DFT results

According to transition-state theory on optB88-vdW//r2SCAN+rVV10 (no better than guessing on published processes), the initial uptake of MoO2Cl2 after the inhibitor 1,3-dimethylimidazol-2-ylidene (100 Pa; a full layer wherever it stays) on Mo(110) (clean) vs. a-SiO2 (4.1 OH nm⁻²) (precursor at 10 Pa) (remark: r2SCAN+rVV10 missed its lab check on sticking probabilities; first steps on ideal surfaces, not a film's selectivity; one patch of a glass that a learned potential made; the limits are for a further step that takes 1 s or no time; the slab has a lower form; this approach missed its lab check on selectivity; uptake on Mo(110) may be too high) has a lower limit of log10 of the uptake rate on Mo(110) over that on SiO2 (250 °C) of 0.0 and a upper limit of log10 of the uptake rate on Mo(110) over that on SiO2 (250 °C) of 1.8.